Simulation summary

InGaZnO4 in the amorphous state, O atom (bonded to 2 In and 1 Ga; 3.77 Å from the defect) at interstitial H (charge -1; as H on metal; nearest metals In at 1.7 Å, Ga at 1.9 Å, Ga at 2.9 Å, In at 3.4 Å and In at 3.5 Å) by r2SCAN (remark: such values missed their lab check; a learned potential made the glass; usually not the lowest form at this charge) => quadrupole coupling C_Q of ¹⁷O 6.26 MHz, field-gradient asymmetry η 0.25